Calculated properties

compound; space group; system; method; electron affinity χ [eV]
α-CdSO4 (1 0 0) surface; Pmn21, No. 31; 13.0 Å thick film; DFT-r2SCAN; 4.30
LiNbO3-type LiTaO3 (11-20) surface; -; 7.8 Å thick film; DFT-PBE; 3.93